Calculated properties

silanol-terminated SiO2 (α-cristobalite, (101) face) with 4.9 single ≡Si–OH sites per nm², O atom (in ClHO2V; bonded to H and V; accepting an H bond from O, donating an H bond to O) of the adsorbed product of the step O-VOCl2* + H2O → O-VOCl(OH)* + HCl (earlier: VOCl3 binds at O-H and loses Cl as HCl), θ = 0.61 nm⁻²
functional: r2SCAN+rVV10
remark: the product may have lower forms
r(O-H): 0.98 Å
r(O-V): 1.76 Å
H-to-acceptor distance in the hydrogen bond received from oxygen: 2.04 Å
H···acceptor distance of the hydrogen bond donated to O: 1.87 Å
height above the topmost non-hydrogen atom of the adsorbate-free surface: 1.2 Å

bare alpha-Al2O3 (0001), surface O atom (bonded to H and 3 Al; 0.1 Å below the adsorbate-free surface's top heavy atom) beside the adsorbed product of the step H2 → H* + H* (H2 dissociates at a bond to H), θ = 0.73 nm⁻²
functional: r2SCAN+rVV10
remark: the product may have lower forms
r(O-H): 0.97 Å
distance from O to its nearest bonded Al neighbour: 1.89 Å
d_max(O–Al): 2.07 Å